DFT (r2SCAN) gives the (010) surface plane of Pb<sub>4</sub>SnSTe<sub>4</sub> [Cm] (6.9-Å-thick slab) an ionization potential of 4.4 eV.

DFT (r2SCAN) predicts that the (010) surface of NaCNS [Pnma] (10.0 Å film) has an ionization potential of 6.0 eV.

PBEsol+D3(BJ) gives the (010) surface plane of SrHOI [Pnma] (8.4-Å-thick slab) an ionization potential of 5.1 eV.

r²SCAN+D3(BJ) gives the (100) surface plane of Mg<sub>2</sub>CdZn<sub>2</sub>Se<sub>5</sub> [Imm2] (6.2-Å-thick slab) an ionization potential of 6.0 eV.

vdW-DF-cx predicts that the (100) surface of SrSeO3 [Pnma] (6.2 Å film) has an ionization potential of 5.4 eV.

BLYP predicts that the (010) surface plane of BaCaSi [Pnma] (12.5-Å-thick slab) has an ionization potential of 2.5 eV.

HLE16 predicts that the (11-20) surface of K3Cl2I [P-3m1] (9.2 Å film) has an ionization potential of 6.3 eV.

TASK predicts that a (010) film of ordered InP<sub>0.8</sub>Sb<sub>0.2</sub> (around 11 Å thick, {110} surface in the parent cubic setting, substitutional As on the outermost P sites) has an ionization potential of 4.7 eV.

hybrid DFT (HSE06) gives the (001) surface plane of indium monoarsenide [P4<sub>2</sub>/mnm] (10.8-Å-thick slab) an ionization potential of 5.2 eV. In experiments on InAs (F-43m), the ionisation energy is 5.3 eV (photoemission threshold).

hybrid DFT (HSE06) gives the (100) surface plane of Li<sub>2</sub>ZnSiS<sub>4</sub> [I-4] (11.1-Å-thick slab) an ionization potential of 7.0 eV.

HISS+SOC predicts that the (100) surface plane of AuTlS<sub>2</sub> [P4/mbm] (7.4-Å-thick slab) has an ionization potential of 6.1 eV.

vdW-DF-C09 predicts that the (001) surface plane of marrite (AgPbAsS<sub>3</sub>) (10.8-Å-thick slab) has an ionization potential of 5.3 eV.

HSE12 predicts that the (001) surface plane of NaAsS<sub>2</sub> [C2/c] (5.5-Å-thick slab) has an ionization potential of 5.9 eV.

sX-LDA gives a sheet of tellurium disulfide [C2] (1L nanosheet) an ionization potential of 6.2 eV.

DFT (LDA) gives a (11-20) film of ordered Ba<sub>0.8</sub>Ca<sub>0.2</sub>Te (around 10 Å thick, {110} surface in the parent cubic setting, substitutional Pb on the outermost Ba sites) an ionization potential of 5.2 eV.

TM gives the (11-20) surface plane of K<sub>2</sub>PbSnAs<sub>2</sub> [P3m1] (10.5-Å-thick slab) an ionization potential of 3.4 eV.

r²SCAN+D3(BJ) predicts that a sheet of InSbS<sub>2</sub>Se [P2<sub>1</sub>/m] (1L nanosheet) has an ionization potential of 6.0 eV.

hybrid DFT (HSE06) gives a (100) film of Cd3Zn2S5 (about 8 Å thick ({110} on the underlying cubic axes), with Se for the outermost S) an ionization potential of 6.3 eV.

DFT (PBEsol) gives the (010) surface of Li3SbNi2O6 [C2/m] (8.9 Å film) an ionization potential of 4.8 eV.

DFT (PBEsol) predicts that the (010) surface of Be2ZnTe3 [Cc] (6.1 Å film) has an ionization potential of 5.3 eV.

hybrid DFT (HSE06) predicts that the (11-20) surface plane of CsCoF<sub>3</sub> [P6<sub>3</sub>/mmc] (9.3-Å-thick slab) has an ionization potential of 5.9 eV.

DFT (r2SCAN) predicts that the (010) surface of K3Na2I5 [Immm] (10.3 Å film) has an ionization potential of 6.0 eV.

DFT (PBEsol) gives the (11-20) surface plane of Ba<sub>2</sub>AuO<sub>2</sub>Br [R-3m] (8.6-Å-thick slab) an ionization potential of 3.5 eV.

PBEsol+D3 gives the (110) surface plane of ordered MgS<sub>0.5</sub>Se<sub>0.5</sub> [I-42d] (12.3-Å-thick slab) an ionization potential of 6.2 eV.